1. adsorbed TiCl4 on bare Ag(111), coverage 0.87 per nm², intact: r²SCAN+rVV10 shortest adsorbate–surface Cl–Ag distance 2.74 Å, largest change in Ti-Cl bond length on adsorption 0.096 Å